According to ωB97M-V//ωB97X-D3(BJ), electron-impact ion-pair formation from gas-phase MnCl(CO) producing MnCl⁻ and CO⁺ (remark: not checked against measurements) has a thermochemical threshold at 0 K of 13.27 eV. According to B2GP-PLYP-D3(BJ)//ωB97X-D3(BJ), the gas-phase dissociative ionization e⁻ + SnMe2Cl2 → SnMeCl2⁺ + CH3 + 2 e⁻ (remark: not checked against measurements) has a thermochemical threshold at 0 K of 10.62 eV.